{"compound": "OH on Se's site in free-standing monolayer WSe2 (2H) under 2% biaxial compression", "method": "HSE06", "remark": "not checked against measurements", "formation energy when neutral (from O2 gas, H2 gas and solid Se) [eV]": -0.13}